Simulation summary

monoclinic hafnia in P2₁/c, Ta_Hf–N_O pair, charge -1, spin 1/2, on the O site with 4 Hf at a mean 2.20 Å, about C1 symmetry, nucleus: Ta with 6 O at 2.05 to 2.24 Å and 1 N at 2.12 Å, part of the defect and with the most spin | HSE06 (remark: transition-metal guests' couplings missed their lab check; much of the isotropic part may be the PAW potential's error; the PAW potential made test molecules' isotropic parts too large; the orbital term is left out, and may be large; the isotropic part lacks core polarization; in a test radical the isotropic part was over 25% off the all-electron value) | A(¹⁸¹Ta) principal component (smallest in magnitude) -352 MHz | ¹⁸¹Ta hyperfine matrix eigenvalue with the middle absolute value -411 MHz | largest-magnitude principal value of A(¹⁸¹Ta) -582 MHz
w-aluminum nitride, Ta_Al center, charge +1, spin 1/2, about Cs symmetry, nucleus: Ta with 5 N at 1.96 to 2.78 Å, part of the defect and with the most spin | HSE06 (remark: transition-metal guests' couplings missed their lab check; much of the isotropic part may be the PAW potential's error; the PAW potential made test molecules' isotropic parts too large; the orbital term is left out, and may be large; the isotropic part lacks core polarization; in a test radical the isotropic part was over 25% off the all-electron value) | A(¹⁸¹Ta) principal component (smallest in magnitude) -230 MHz | ¹⁸¹Ta hyperfine matrix eigenvalue with the middle absolute value -315 MHz | largest-magnitude principal value of A(¹⁸¹Ta) -456 MHz